Crystal  Symmetry  System  Method  Result
tetragonal LaSbTe (100)  P4/nmm, no. 129  4.4 Å slab  GGA-PBE  average nearest-neighbour interatomic distance 3.069 Å; film thickness t from the outermost nuclear positions 3.780 Å; minimum nearest-neighbour distance 2.970 Å
CsI  -  (001) thin film, about 8 Å thick, with potassium in place of the outermost cesium  GGA-PBEsol  average nearest-neighbour interatomic distance 3.380 Å; thickness between the outermost atoms 3.536 Å; nearest-neighbor distance between a substituted site and the rest of the film 3.380 Å